DFT results

r2SCAN run on Ba2PtPd, (100) thin film, ~11 Å thick, indexed on the ordered crystal's axes, outermost Pd replaced by Rh finished: E_vac − EF = 2.44 eV
r2SCAN run on VCoPtPd (space group I-4m2) (remark: doubtful: it includes the strain energy of another functional's geometry) finished: E_form = -0.29 eV atom⁻¹